DFT results

We ran r2SCAN+rVV10 on antimony sulfobromide in Pnma, orthorhombic and found that its bulk modulus B is 24 GPa.